Simulation summary

amorphous InGaZnO4 with a low mass density of 5.24 g cm⁻³, O atom (neighbours Ga at 1.84 Å (which has 4 O), In at 2.11 Å (5 O), In at 2.12 Å (4 O); 2.98 Å from the defect) at an O vacancy (charge +2; the missing O was bonded to 2 In and 2 Zn; nearest metals Zn at 2.3 Å, In at 2.5 Å, Zn at 3.1 Å, Ga at 3.3 Å and In at 3.3 Å), broadened by 1 eV, energy scale aligned to the experimental peak of ZnO by LAK with a full core hole on r2SCAN geometries (remark: such values missed their lab check; a learned potential made the glass) → oxygen K-edge photoabsorption onset (defined by σ reaching 0.25 Mb) 531.65 eV, intensity-weighted mean energy of the O K-edge absorption (528–548 eV) 538.04 eV, position of the 1st of 3 absorption peaks at the O K edge 533.0 eV, E_peak (O K-edge XAS, 2nd of 3 peaks) 535.5 eV, photon energy at the 3rd of 3 O K-edge absorption maxima 541.1 eV
amorphous InGaO_x (In/Ga = 1/1), O atom (neighbours Ga at 1.87 Å (which has 4 O), Ga at 1.94 Å (5 O), In at 2.23 Å (7 O), In at 2.29 Å (6 O)), sample 4, generated by quenching, no defect introduced, smeared by 1 eV, energy axis anchored to the peak position measured for ZnO by r2SCAN with half a core hole (remark: such values missed their lab check; a learned potential made the glass) → oxygen K-edge photoabsorption onset (defined by σ reaching 0.25 Mb) 532.87 eV, intensity-weighted mean energy of the O K-edge absorption (528–548 eV) 538.88 eV, position of the 1st of 3 absorption peaks at the O K edge 535.1 eV, E_peak (O K-edge XAS, 2nd of 3 peaks) 538.1 eV, photon energy at the 3rd of 3 O K-edge absorption maxima 542.5 eV